Task: estimate the hybrid DFT (HSE06) result for Mn₄HgO₅ in I4/m (alternating spin-up and spin-down (001) planes).
Answer: maximum site-projected spin moment 4.524 Bohr magnetons